Calculations on the Sc-Ti-Co compound ScTiCo2 [Fm-3m] with SevenNet-0 (machine-learned potential) yield an average volume per atom of 14.2 Å³ per atom.
With PET-OMAD-S (machine-learned potential), we obtain for the Pt-Sn-Pb compound Pt12SnPb3 [Im-3m] an average volume per atom of 16.7 Å³ per atom.
Calculations on the Sr-Mg compound Sr5Mg [P-62m] with DFT-PBEsol yield an average volume per atom of 46.1 Å³ per atom.
With DFT (r2SCAN), we obtain for iron germanide (Fe9Ge) [C2/m] an average volume per atom of 11.8 Å³ per atom.
With DFT-PBEsol, we obtain for lithium strontium zinc fluoride (LiSrZnF6) [P312] an average volume per atom of 13.3 Å³ per atom.
With SevenNet-l3i5 (machine-learned potential), we obtain for CdZn4S4Te [C2] an average volume per atom of 23.0 Å³ per atom.
Calculations on SnTeS [P42mc] with vdW-DF3-opt2 yield an average volume per atom of 30.4 Å³ per atom.
Calculations on lanthanum palladium arsenide (LaPdAs) [Cmcm] with DFT-PBEsol yield an average volume per atom of 21.7 Å³ per atom.
Calculations on the Ni-Au-Sn compound Ni3AuSn6 [C2/m] with PET-OMat-S (machine-learned potential) yield an average volume per atom of 20.5 Å³ per atom.
With HISS, we obtain for silver mercury indium selenide (Ag3Hg2In3Se8) [P-4] an average volume per atom of 28.1 Å³ per atom.
Calculations on the Co-Ni-Cu compound Co4NiCu2 [C2/m] with EAM (force field) yield an average volume per atom of 11.3 Å³ per atom.
Calculations on HfSn3S4Se2Te2 [Cm] with r²SCAN+D3(BJ) yield an average volume per atom of 26.4 Å³ per atom.
Calculations on the Ba-La compound BaLa4 [I4/mmm] with DFT-PBEsol yield an average volume per atom of 36.8 Å³ per atom.
With rVV10, we obtain for LaSc3H4I8 [Imm2] an average volume per atom of 25.7 Å³ per atom.
With DFT (r2SCAN), we obtain for palladium platinum silver oxide (PdPt2AgO6) [Cmmm] an average volume per atom of 11.7 Å³ per atom.
Calculations on calcium scandium indium oxide (Ca2ScIn3O8) [Cm] with DFT-PBEsol yield an average volume per atom of 12.4 Å³ per atom.